Formula  Symmetry  Case  lab value  Method  Remark  Result
MoIr  R$\bar{3}$m  (10$\bar{1}$0) surface plane, t$_{film}$ = 4.7 Å  -  GGA-PBEsol  -  DOS within ~0.2 eV of E$_F$ 0.891 states/eV per atom
herzenbergite (SnS)  -  (010) surface plane, t$_{film}$ = 10.1 Å  SnS (Pnma): ionisation energy = 4.71 eV (single crystal, 300 K, XPS)  DFT-LDA  doubtful  ionization potential 5.10 eV
CoTe  P6$_3$/mmc  (11$\bar{2}$0) surface plane, t$_{film}$ = 5.9 Å  -  GGA-PBEsol  -  DOS within ~0.4 eV of E$_F$ 1.085 states/eV per atom
Cd3ZnSe2Te2  Cm  -  -  GGA-PBE  -  minimum interatomic distance 2.488 angstrom